DFT results

When Na2LiCe3S6 (C2/m) is calculated with r2SCAN, the formation energy is -2.07 eV per atom.
When K₆Na₁₄ZnTl₁₈ (Pm-3) is calculated with r2SCAN, the formation energy is -0.19 eV per atom.
When AcScUO₆ (P-31c) is calculated with r2SCAN, the formation energy is -3.63 eV per atom.
We ran r2SCAN+rVV10 on K3Sc3CrTe8 (R-3m) and found that its formation energy is -1.22 eV per atom.
We ran r2SCAN on TiAuSi (Pnma) and found that its formation energy is -0.48 eV per atom.
We ran r2SCAN on SrAgPdF₆ (P-31c) and found that its formation energy is -2.27 eV per atom.
We ran r2SCAN on Pu₂Ti₂O₅Se₂ (I4/mmm) and found that its formation energy is -2.98 eV per atom.
We ran r2SCAN on CaCr2O7 (P21) and found that its formation energy is -2.15 eV per atom.
When Mn₂Co₅Ga₃ (R-3m) is calculated with r2SCAN, the formation energy is -0.22 eV per atom.
We ran r2SCAN on Cu4SeS3 (Pmn21) and found that its formation energy is -0.24 eV per atom.
When CsLa(CO₃)₂ (C2/c) is calculated with r2SCAN, the formation energy is -2.31 eV per atom.
When Ag₂Co₃F₈ (C2/m) is calculated with r2SCAN+U, the formation energy is -1.94 eV per atom.
We ran r2SCAN on Ba₁₂Rh₂Au₅ (C2/m) and found that its formation energy is -0.47 eV per atom.
When Rb3Ag(PO4)2 (P-1) is calculated with r2SCAN, the formation energy is -2.03 eV per atom.
We ran r2SCAN on Rb₂CoAgH₆ (P-3m1) and found that its formation energy is -0.20 eV per atom.
We ran r2SCAN on HoMn₂Ge₂ (I4/mmm) and found that its formation energy is -0.58 eV per atom.
We ran r2SCAN on TlMgGaO₄ (R3m) and found that its formation energy is -1.86 eV per atom.
We ran r2SCAN on LaRhGa₂Al₄ (P4/mmm) and found that its formation energy is -0.73 eV per atom.
When Zr₆CoSb₂ (P-62m) is calculated with r2SCAN, the formation energy is -0.61 eV per atom.
We ran r2SCAN+U+rVV10 on K₂LiCrBr₆ (P-3m1) and found that its formation energy is -1.54 eV per atom.
When K₆CdF₈ (Fm-3m) is calculated with r2SCAN, the formation energy is -2.85 eV per atom.
We ran r2SCAN+rVV10 on RbNa₂HfCl₈ (P2/m) and found that its formation energy is -1.99 eV per atom.
When NaPbCl₃ (Cmcm) is calculated with r2SCAN+rVV10, the formation energy is -1.67 eV per atom.
When TaVMo₂ (P4/mmm) is calculated with r2SCAN, the formation energy is -0.13 eV per atom.
We ran r2SCAN on LaAgO (P4/nmm) and found that its formation energy is -2.12 eV per atom.
We ran r2SCAN on NaTl₂ (I4/mmm) and found that its formation energy is -0.13 eV per atom.
We ran r2SCAN+U+rVV10 on K2CuBr2Cl2 (Fmmm) and found that its formation energy is -1.46 eV per atom.
We ran r2SCAN on Sc₃GeC (Cmcm) and found that its formation energy is -0.80 eV per atom.
We ran r2SCAN on Ni₂IrZn₃ (P-3m1) and found that its formation energy is -0.25 eV per atom.
When Nb3Ru4In (R-3m) is calculated with r2SCAN, the formation energy is -0.30 eV per atom.
We ran r2SCAN on CaMg₂Al₉ (R-3m) and found that its formation energy is -0.07 eV per atom.
When FrCuCl₆ (P-1) is calculated with r2SCAN+rVV10, the formation energy is -0.93 eV per atom.